Simulation summary

reaction of Hf(OH)$_{3}$(NHHf(OH)$_{3}$) with H$_{2}$O in water to yield Hf(OH)$_{3}$(NH$_{2}$) and Hf(OH)$_{4}$, undissociated solutes at 1 mol L⁻¹ in pure water, no explicit solvent molecules by ωB97M-V/SMD//B3LYP-D4 (remark: checked against only a few measurements) -> Gibbs free energy of reaction at 25 °C -54.4 kJ/mol, electronic reaction energy -42.3 kJ/mol
the aqueous reaction H9FN6Si4 (SMILES F[Si]12N[SiH]3N[SiH](N[SiH](N3)N1)N2) + H2O → H11FN6OSi4 (SMILES N[SiH]1N[SiH]2N[SiH](N1)N[Si](O)(F)N2), undissociated molecules at 1 mol/L in pure water, no explicit solvent by LC-ωPBE-D3(BJ)/SMD//B3LYP-D4 (remark: checked against only a few measurements) -> Gibbs free energy of reaction at 25 °C -86.7 kJ/mol
conversion of Ga(OH)$_{2}$(OGa(OH)$_{2}$(H$_{2}$O))(H$_{2}$O) into Ga(OH)$_{2}$(OOH)(H$_{2}$O) and Ga(OH)$_{3}$(H$_{2}$O) by reaction with H$_{2}$O$_{2}$ in water, undissociated solutes at 1 mol L⁻¹ in pure water, no explicit solvent molecules by LC-ωPBE-D3(BJ)/SMD//B3LYP-D4 (remark: checked against only a few measurements) -> Gibbs free energy of reaction at 25 °C 53.4 kJ/mol
transformation of H$_{2}$O plus SiH(GeH$_{3}$)(SiH$_{3}$)$_{2}$ into SiH(OH)(SiH$_{3}$)$_{2}$ plus GeH$_{4}$ under aqueous conditions, undissociated solutes at 1 mol L⁻¹ in pure water, no explicit solvent molecules by DLPNO-CCSD(T)/CBS//B3LYP-D4 plus ωB97M-V/SMD solvation (remark: checked against only a few measurements) -> Gibbs free energy of reaction at 25 °C -39.2 kJ/mol
the aqueous reaction HF + Hf(OH)3(NHHf(OH)3) → Hf(OH)3(NH2) + HfF(OH)3, undissociated molecules at 1 mol/L in pure water, no explicit solvent by LC-ωPBE-D3(BJ)/SMD//B3LYP-D4 (remark: checked against only a few measurements; the continuum hydrates HF too weakly) -> Gibbs free energy of reaction at 25 °C -115.7 kJ/mol
reaction of Hf(NH$_{2}$)$_{3}$(NHHf(NH$_{2}$)$_{3}$) with H$_{2}$O in water to yield Hf(NH$_{2}$)$_{4}$ and Hf(OH)(NH$_{2}$)$_{3}$, undissociated solutes at 1 mol L⁻¹ in pure water, no explicit solvent molecules by ωB97M-V/C-PCM//B3LYP-D4 (remark: checked against only a few measurements) -> Gibbs free energy of reaction at 25 °C -37.5 kJ/mol
the aqueous reaction H2O2 + SiH2(OH)(SbH2) → H2O + SiH2(OH)(OSbH2), undissociated molecules at 1 mol/L in pure water, no explicit solvent by DLPNO-CCSD(T)/CBS//B3LYP-D4 plus ωB97M-V/SMD solvation (remark: checked against only a few measurements) -> Gibbs free energy of reaction at 25 °C -432.7 kJ/mol
transformation of HF plus Si(GeH$_{3}$)$_{2}$(SiH$_{3}$)(SiH$_{2}$OH) into SiH$_{2}$F(OH) plus SiH(GeH$_{3}$)$_{2}$(SiH$_{3}$) under aqueous conditions, undissociated solutes at 1 mol L⁻¹ in pure water, no explicit solvent molecules by ωB97M-V/C-PCM//B3LYP-D4 (remark: checked against only a few measurements) -> Gibbs free energy of reaction at 25 °C -139.9 kJ/mol